First-principles data

BiZrPt16 (C2/m) by PBEsol -> average of the 12 shortest interatomic distances from the Zr site 2.796 angstrom